Calculated properties

* Na2CoU2(C2O4)6·4H2O [P-1]: r2SCAN+U shear modulus 19.9 GPa, Young's modulus 51.7 GPa, Poisson ratio (ν) 0.30, ρ 3.35 g/cm^3, bulk modulus of elasticity 40.3 GPa, universal anisotropy index A^U 1.7